PBEsol ΔSCF on r2SCAN+rVV10 geometries gives a surface Mo atom (bonded to O and 10 Mo, and to F of the adsorbate; 1.1 Å below the adsorbate-free surface's top heavy atom; one of 2 alike) beside adsorbed atomic F on O-covered Mo(110) (0.50 ML, threefold sites, 2×1) (surface coverage 0.89 nm⁻²) (remark: its lab check passed, but had no case like this) a Mo 3d5/2 BE (vs. E_F, one-point calibration to experiment) of 228.09 eV and a Mo 3d5/2 core-level shift with respect to the substrate line of 0.20 eV.